Simulation summary

orthorhombic Ag₂Al₈Cu₃ in Cmmm, neutral Ag-on-Cu antisite defect (AgCu) (14-fold site), 26-atom host supercell
functional: DFT-LDA
average DOS within approximately ±0.4 eV of the Fermi level: 0.264 states/eV per atom

cubic Au₃Zn in Pm-3m
functional: r²SCAN
average DOS within approximately ±0.4 eV of the Fermi level: 0.310 states/eV per atom

triclinic Hf₂N₇OTaZr₅ in P1, dopant pair: middle
functional: r²SCAN
average DOS within approximately ±0.4 eV of the Fermi level: 0.302 states/eV per atom

monoclinic Co₂La₄Mg₃ in P2/m, neutral Mg vacancy (VMg) (10-fold site), 36-atom host supercell
functional: DFT-LDA
average DOS within approximately ±0.4 eV of the Fermi level: 0.938 states/eV per atom

trigonal Ge₂SiSn in P3m1
functional: PBEsol+D3(BJ)
average DOS within approximately ±0.4 eV of the Fermi level: 0.106 states/eV per atom

Mg4NiZn in Fmmm, Ga substituting for Zn, 1 in 4
functional: HSE
average DOS within approximately ±0.4 eV of the Fermi level: 0.317 states/eV per atom

triclinic As₃S₂SbSc₆ in P-1
functional: rev-vdW-DF2
average DOS within approximately ±0.4 eV of the Fermi level: 0.347 states/eV per atom

tetragonal B₂Hf₃Ir₅ in P4/mbm, Pd-for-Ir substitution (PdIr) (12-fold site), 5% Pd substitution
functional: r²SCAN
average DOS within approximately ±0.4 eV of the Fermi level: 0.304 states/eV per atom

monoclinic HfS₂Te₂V in P2/m, Sb-for-Te substitution (Sb_Te), site fraction 1/8
functional: r2SCAN+D3(BJ)
average DOS within approximately ±0.4 eV of the Fermi level: 0.460 states/eV per atom
spin polarization P close to the Fermi level: 52.72 %
total spin magnetic moment of the cell: 5.475 μ_B
maximum spin magnetic moment on a single atom: 1.537 μ_B

cubic Mn₄RhTa in F-43m, Cr-for-Mn substitution (CrMn), site fraction 1/16
functional: GGA-PBEsol
remark: doubtful: the average over energy may be far from the value at the Fermi level itself, and can even change the other way
average DOS within approximately ±0.4 eV of the Fermi level: 1.193 states/eV per atom

Mg3Ni2Ga in Fd-3m
functional: DFT-LDA
average DOS within approximately ±0.4 eV of the Fermi level: 0.456 states/eV per atom

monoclinic HfMo₄Ti₃V₆ in Cm
functional: r²SCAN
average DOS within approximately ±0.4 eV of the Fermi level: 1.293 states/eV per atom
mixing enthalpy with respect to R-3m Ti₂V₃Mo₂ and R-3m Hf₂V₃Mo₂: 2.483 meV/atom

tetragonal Ir₃Ru in P4/mmm, Au-for-Ir substitution (AuIr) (next to 8 Ir and 4 Ru), site fraction 1/24
functional: HSEsol
average DOS within approximately ±0.4 eV of the Fermi level: 0.731 states/eV per atom

Ca4Cd3Ag in Im-3m
functional: r²SCAN
average DOS within approximately ±0.4 eV of the Fermi level: 0.660 states/eV per atom
mixing enthalpy with respect to Pm-3m CaAg and Pm-3m CaCd: 13.11 meV/atom

tetragonal SiTaTe in P4/nmm, Se-for-Te substitution (SeTe), site fraction 1/8
functional: rVV10
average DOS within approximately ±0.4 eV of the Fermi level: 0.440 states/eV per atom

tetragonal Al₈RhY₂ in P4/mmm, Zn-for-Al substitution (ZnAl) (site 3 of 3), 3.12% Zn substitution
functional: rev-vdW-DF2
average DOS within approximately ±0.4 eV of the Fermi level: 0.298 states/eV per atom

hexagonal GeScZn in P6₃/mmc, As-for-Ge substitution (AsGe), site fraction 1/12
functional: HSE
average DOS within approximately ±0.4 eV of the Fermi level: 0.195 states/eV per atom

orthorhombic Ga₂SnSr₅ in Fmmm, neutral Ga vacancy (VGa), 32-atom host supercell
functional: r²SCAN
average DOS within approximately ±0.4 eV of the Fermi level: 0.733 states/eV per atom

orthorhombic Cu₅MnPt₂ in Pbam, neutral Pt vacancy (VPt), 32-atom host supercell
functional: GGA-PBEsol
average DOS within approximately ±0.4 eV of the Fermi level: 0.371 states/eV per atom
spin polarization P close to the Fermi level: -3.94 %
total spin magnetic moment of the cell: 0.104 μ_B
maximum spin magnetic moment on a single atom: 3.719 μ_B

cubic AgHfInPd in F-43m, Cd-for-In substitution (CdIn), site fraction 1/8
functional: vdW-DF
average DOS within approximately ±0.4 eV of the Fermi level: 0.436 states/eV per atom

Fe4CoNi15 in P4/mmm, Al substituting for Fe (site 1 of 2), 25% Al
functional: HSE
average DOS within approximately ±0.4 eV of the Fermi level: 0.217 states/eV per atom
spin polarization P close to the Fermi level: 3.69 %
total spin magnetic moment of the cell: 23.73 μ_B
maximum spin magnetic moment on a single atom: 3.546 μ_B

tetragonal Al₄Cr₂Zr in I4/mmm, neutral Cr-on-Al antisite defect (CrAl), 28-atom host supercell
functional: r²SCAN
average DOS within approximately ±0.4 eV of the Fermi level: 0.638 states/eV per atom

Au5Ag6Sn in Immm
functional: v2-sregTM
average DOS within approximately ±0.4 eV of the Fermi level: 0.285 states/eV per atom

orthorhombic AuIr₂Zn₃ in Cmmm
functional: r2SCAN+SOC
average DOS within approximately ±0.4 eV of the Fermi level: 0.225 states/eV per atom